Computed values

hybrid DFT (HSE06) run on diamond cubic Si, substitutional zirconium dopant, neutral, Zr relaxed off the site (remark: from a small supercell, whose images affect the defect strongly) finished: d(Zr–Si) for the 3 closest Si neighboring Zr or its starting site = 2.53 angstrom, longitudinal force constant between Zr and each of the 3 nearest Si atoms neighboring it or its starting site = 9.9 eV/Å², interatomic distance between Zr and the 4th nearest of the silicon atoms neighboring it or its starting position = 2.87 angstrom, stretching constant k(Zr–Si) for the 4th nearest Si among atoms neighboring Zr or its starting site = 3.4 eV/Å²